Computed values

Compound	Symmetry	Functional	Remark	Result
CaRhAg	Imma	vdW-DF3-opt1	doubtful: it includes the strain energy of another functional's geometry	ΔH_f -0.34 eV atom⁻¹
W3V2Zr2	R-3m	r2SCAN	-	density of states within about 0.2 eV of the Fermi energy 1.090 states/eV per atom